formula, space group, method, remark, formation energy [eV atom⁻¹]
SrMgZnAl2, "Imm2, No. 44", DFT (PBEsol), -, -0.21
Sn5CdSe6, C2/m, DFT (r2SCAN), -, -0.44
BeSiP2, Pna21, DFT (PBEsol), -, -0.38
TiNbIr6, "P4/mmm, No. 123", hybrid DFT (HSE06), -, -0.84
NbRhPtAg, "I-4m2, No. 119", SevenNet-0 (machine-learned potential), -, -0.33
TaPd6Sb, P4/mmm, hybrid DFT (HSE06), doubtful: it includes the strain energy of another functional's geometry, -0.56
In3Ge, "I4/mmm, No. 139", BEEF-vdW, -, 0.12
GaB4AsP3Sb, P1, r²SCAN+rVV10+SOC, -, -0.18
CsKTiF6, "P312, No. 149", rev-vdW-DF2, -, -3.32
LaGa2Al2, "I4/mmm, No. 139", PET-MAD-S 1.6 (machine-learned potential), -, -0.57
TaTiHf3NbSi4, Pm, PET-OMat-S (machine-learned potential), -, -0.77
MgPb2ZnTe4, "R3m, No. 160", DFT (PBEsol), -, -0.34
La2Zn3Al, "Cm, No. 8", hybrid DFT (HSE06), -, -0.45
Ta3Nb3C4, "Amm2, No. 38", PET-OMat-S (machine-learned potential), -, -0.16
ZrSnO4, "Cmmm, No. 65", DFT (r2SCAN), -, -2.77
Ca3Al2S6, "R3, No. 146", DFT (LDA), -, -1.66
Ca2AuP, "Fm-3m, No. 225", DFT (LDA), -, -0.98
ZrSn2Ga, "I4/mmm, No. 139", OFR2, -, -0.22
Zr3VC4, Cmmm, BLYP, -, -0.78
KLi2As, "R-3m, No. 166", RPA@r²SCAN, doubtful: it includes the strain energy of another functional's geometry, -0.71
Au2HgSiTe4, I-42m, PET-OMat-S (machine-learned potential), -, -0.08
TaNbWMo, "F-43m, No. 216", RPA@r²SCAN, -, -0.11
PtAg3, C2/m, MACE-MPA-0 (machine-learned potential), -, -0.01
CsK5Bi2, "P3m1, No. 156", DFT (PBEsol), -, -0.38
Au3PO4, "P-3m1, No. 164", DFT (PBEsol), doubtful: it includes the strain energy of another functional's geometry, -0.71
TiTaW4, "Cmmm, No. 65", DFT (PBEsol), -, -0.10
BaHfSb2, "R-3m, No. 166", DFT (PBEsol), -, -0.76
La4SnSeS2, "I-4m2, No. 119", hybrid DFT (HSE06), -, -1.94
InAlO3, "Cmc21, No. 36", SevenNet-0+D3(BJ) (machine-learned potential), -, -2.29
RbCd2BO3Br2, R32, AM05, -, -1.61
BaRu2Sb2, "I4/mmm, No. 139", DFT (PBEsol), -, -0.42
Mn5NiSn2N2, "I4/mmm, No. 139", hybrid DFT (HSE06), doubtful: it includes the strain energy of another functional's geometry, -0.12